Cd₆SSeTe₄ (P3m1), neutral point defect v_Te (site 1 of 4), 36-site supercell, all Δμ = 0 relative to the elemental phases by DFT-PBEsol -> ΔEf 2.37 eV
K₂IrF₆ (potassium hexafluoroiridate(IV)) (P3̄m1), neutral point defect v_F, 27-site supercell, all Δμ = 0 relative to the elemental phases by r²SCAN+D3(BJ) (remark: doubtful: it includes the strain energy of another functional's geometry) -> ΔEf 4.21 eV
YPd₅Sn (P4/mmm), neutral point defect v_Pd (12-fold site), 28-site supercell, all Δμ = 0 relative to the elemental phases by PET-OMat-S (machine-learned potential) -> ΔEf 1.72 eV
Au4Ag5InSn2 (P3m1), neutral Au vacancy (site 1 of 4), 48-atom cell, from the pure elements by DFT (r2SCAN) -> ΔEf 0.69 eV
Nb₃CN₂ (P6̄m2), neutral point defect v_C, 48-site supercell, all Δμ = 0 relative to the elemental phases by hybrid DFT (HSE06) (remark: doubtful: it includes the strain energy of another functional's geometry) -> ΔEf 1.75 eV
Ti₄CoPt₃Si₄ (Pm), neutral point defect v_Ti (next to 1 Co, 5 Pt, 5 Si and 4 Ti), 24-site supercell, all Δμ = 0 relative to the elemental phases by DFT-PBEsol -> ΔEf 3.50 eV
Mg2PdAu4Zn (P4/mmm), neutral Pd-on-Au antisite, 32-atom cell, from the pure elements by MACE-MPA-0 (machine-learned potential) -> ΔEf -0.36 eV
MnAu₅Cu (P4/mmm), neutral point defect Mnᵢ, 28-site supercell, all Δμ = 0 relative to the elemental phases by hybrid DFT (HSE06) (remark: doubtful: it includes the strain energy of another functional's geometry) -> ΔEf -0.39 eV
Lu₅Rh₃ (P6₃/mcm), neutral point defect v_Lu (8-fold site), Rh-rich limit, 32-atom supercell by MACE-MPA-0 (machine-learned potential) -> ΔEf 0.78 eV
La₂MnPt₉ (P4/mmm), neutral point defect v_Pt (site 3 of 4), 24-site supercell, all Δμ = 0 relative to the elemental phases by WC (remark: doubtful: it includes the strain energy of another functional's geometry) -> ΔEf 1.33 eV
NbMoSe4, neutral Se vacancy (next to 2 Mo and 1 Nb) in a sheet, 36-atom cell, from the pure elements by PET-OMAD-S (machine-learned potential) -> ΔEf 3.05 eV
MgCu2GeSe4 (I-42m), neutral Cu-on-Mg antisite, 32-atom cell, from the pure elements by DFT-PBEsol -> ΔEf 2.00 eV
Cd₅HgS₄Se₂ (P3m1), neutral point defect Seᵢ, 36-site supercell, all Δμ = 0 relative to the elemental phases by DFT (LDA) (remark: doubtful: it includes the strain energy of another functional's geometry) -> ΔEf 1.09 eV
ordered Ta₀.₆Nb₀.₄ (I4/mmm), neutral point defect v_Nb, Nb-rich limit, 25-atom supercell by hybrid DFT (HSE06) (remark: doubtful: it includes the strain energy of another functional's geometry) -> ΔEf 3.48 eV
Bi₃Sb₃Se₂Te₇ (P1), neutral point defect Biᵢ, 30-site supercell, all Δμ = 0 relative to the elemental phases by rVV10 -> ΔEf 1.56 eV
Y₅AgCu₂ (I4/mcm), neutral point defect Cᵢ, 32-site supercell, all Δμ = 0 relative to the elemental phases by hybrid DFT (HSE06) (remark: doubtful: it includes the strain energy of another functional's geometry) -> ΔEf -0.19 eV